Calculated properties

bare Mo(110), ordered monolayer of the carboxylic acid C3H6O2 (R-COOH → RCOO* + ½ H2, R = ethyl), 3.58 molecules per nm², 1 per cell | optB88-vdW on rev-vdW-DF2 geometries (remark: not checked against measurements; noisy by about 0.05 eV) | work function of the bare surface 4.86 eV
bare W(110), C atom (in CH3; bonded to 3 H, and to 3 W of the surface; one of 2 alike) of reacted GaMe3 (split into CH3Ga (on W) and 2 × CH3 (on W)), coverage 0.88 per nm² | r2SCAN on r2SCAN+rVV10 geometries (remark: other products may be lower) | initial-state Bader charge of C (no core hole) -0.62 e | Q_Bader of C (final state, incl. core-hole charge) -1.32 e | Bader electron gain ΔN of the adsorbate in response to core ionization (overestimates the transferred charge) 0.67 | max–min spread in initial-state C 1s chemical shifts among like atoms 0.08 eV
the gas-phase ion-pair formation e⁻ + SiHClBrI → SiHClI⁺ + Br⁻ + e⁻ | ωB97M-V//ωB97X-D3(BJ) (remark: not checked against measurements) | thermodynamic energy threshold E_thr at 0 K 8.11 eV
low-density amorphous InGaZnO4 (4.75 g/cm³), In atom (bonded to 5 O at 2.01 to 2.35 Å), undefected host, quenched structure no. 2 | HSE06 on r2SCAN geometries (remark: such values missed their lab check, which had only other elements; a learned potential made the glass) | ¹¹⁵In nuclear quadrupole coupling constant (C_Q) -203 MHz
bixbyite In2O3 (Ia-3), S on O's site | HSE06 | nearest-neighbor S-O distance (charge state +6) 1.50 Å | sulfur displacement from the lattice site in the +6 charge state 1.91 Å | nearest-neighbor S-O distance (charge state +4) 1.58 Å | sulfur displacement from the lattice site in the +4 charge state 1.91 Å | nearest-neighbor S-O distance (charge state +2) 1.66 Å | sulfur displacement from the lattice site in the +2 charge state 0.95 Å
gas-phase dissociative ionization e⁻ + BHMeCl → BHCl + CH3⁺ + 2 e⁻ | r2SCAN-D4//ωB97X-D3(BJ) (remark: not checked against measurements) | thermodynamic energy threshold E_thr at 0 K 14.33 eV
Si–N bond cleavage by aqueous H2F3⁻ in the silicon nitride cluster model SiF3-NHSiH3, microsolvated by 3 extra waters, 1 mol/L etchant, associative route | ωB97M-V/SMD//B3LYP-D4 (remark: this method missed its lab check; the change with temperature is unreliable; ωB97M-V's Si-N barriers are far below those from measured etch rates) | activation free energy at 80 °C (largest rise from the reactants or any earlier minimum) 38.0 kJ mol⁻¹ | log₁₀(k_TST/s⁻¹) per bond (80 °C, [etchant] = 1 M) 7.2
reaction CO* → C* + O* on Mo/N-terminated β-Mo2N(001) | harmonic transition-state theory on rev-vdW-DF2 (remark: this method missed its lab check on barriers) | log10 of the forward rate constant in s⁻¹ at 200 °C 1.8 | log10 of the forward rate constant in s⁻¹ at 300 °C 3.7 | log10 of the forward rate constant in s⁻¹ at 400 °C 5.0 | log10 of the reverse reaction rate per site in s⁻¹ at unit coverages and 300 °C -5.5 | log10 of the reaction probability per gas-surface collision at 300 °C 0.0
Ge + Cs system (two neutral atoms in free space), lowest state identified, spin-unrestricted SCF | scalar-relativistic r2SCAN | ⟨S^2⟩ at 1.3 Å separation 0.76 | ⟨S^2⟩ at 1.4 Å separation 0.76 | ⟨S^2⟩ at 1.5 Å separation 0.76 | ⟨S^2⟩ at 1.6 Å separation 0.76 | ⟨S^2⟩ at 1.8 Å separation 0.76 | ⟨S^2⟩ at 2 Å separation 0.76
wurtzite BeO, Cl_i | DD-RSH-CAM | nearest-neighbor Cl-O distance (charge state +3) 1.54 Å
H-covered Si(100)-p(2×1) with all dimers doubly occupied (one H per dimer Si), Cl atom (in Cl3Sn; bonded to Sn; one of 3 alike) of reacted SnCl4 (split into Cl3Sn (on Si) and Cl (on Si)), adsorbed at an areal density of 0.85/nm² | PBEsol ΔSCF on r2SCAN+rVV10 geometries (remark: its lab check passed, but had no case like this; other products may be lower) | chlorine 2p3/2 ionisation energy referred to the adsorbate-free surface's vacuum level after calibration against a single measured line 203.32 eV
a-SiO2 with a surface OH coverage of 4.1 per nm², reaction Ru(C6H6)(chd) → Ru(C6H6)* + chd (Ru(C6H6)(chd) = (benzene)(1,3-cyclohexadiene)ruthenium) at a full inhibitor layer of bis(dimethylamino)dimethylsilane (bound by SiMe2(NMe2)2 + H* → SiC4H12N* + C2H7N; 2.1 per nm²), slab cell with a surface area of 1.45 nm² | rev-vdW-DF2//r2SCAN+rVV10 (remark: not checked against measurements; includes a rearrangement of the surface; one patch of a glass that a learned potential made; the slab has a lower form) | ΔE_rxn (separated reactants → separated products) 3.60 eV